Computed values

CaAlO(BO3) [Ccc2], Al-on-B antisite defect
functional: DD-RSH-CAM
remark: further charges may be stable
transition level above valence band (+2/0): 2.41 eV
transition level below conduction band (+2/0): 6.82 eV
transition level above valence band (0/-1): 8.33 eV
transition level below conduction band (0/-1): 0.91 eV
transition level above valence band (-1/-2): 8.77 eV
transition level below conduction band (-1/-2): 0.47 eV

β-magnesium molybdate, Mo-on-Mg antisite defect, Wyckoff position 4i (0.2, 0, 0.36)
functional: r2SCAN with HSE06 band edges
remark: further charges may be stable
transition level above valence band (+1/0): 4.20 eV
transition level below conduction band (+1/0): 1.00 eV
transition level above valence band (0/-1): 4.77 eV
transition level below conduction band (0/-1): 0.43 eV